Simulation summary

Crystal  Space group  Theory  Energy of formation [eV/atom]
CsRbZnSe (cesium rubidium zinc selenide)  No. 216  PBEsol+D3(BJ)  -0.53